formula	space group	method	compression modulus [GPa]
Mg2Sc6O	Fm-3m	GGA-PBEsol	66